First-principles data

MgAg2Cu, (100) slab, t_film ≈ 10 Å, surface ∥ parent {110}_tet, Pd replacing the outermost Ag by r²SCAN -> electron work function 4.11 eV
IrNi2Sb6 in P-31m, No. 162 by MACE-MPA-0 (machine-learned potential) -> arithmetic mean of the Voigt and Reuss shear moduli 48.73 GPa, Hill Young's modulus E_H 125.6 GPa, single-crystal elastic constant C11 171.1 GPa, single-crystal elastic constant C12 68.74 GPa, single-crystal elastic constant C13 78.16 GPa, single-crystal elastic constant C33 114.6 GPa
Hf2ZrNbN3(11-20) slab in R3m, No. 160, thickness t = 4.8 Å by r²SCAN -> E_surf 2.30 J/m2
In5N2P3 in Cm, No. 8 by optB88-vdW (remark: doubtful: it includes the strain energy of another functional's geometry) -> E_f -0.10 eV/atom